Simulation summary

Q: What does TASK give for an interstitial H atom close to the interface between SiO2 and 4H-SiC(1-100) (within amorphous SiO2, 5.6 Å off interface 2, attached to 1 O in charge state q = +1, to 1 Si in charge state q = -1) (remark: one site in one model; a metastable level in HSE06; the H stays a proton, with its electrons on the stack's own atoms; the same calculation in HSE06 missed its lab check)?
A: The defect level (+1/0) above EV of 4H-SiC is 2.14 eV and the defect level (0/-1) above EV of 4H-SiC is 1.28 eV.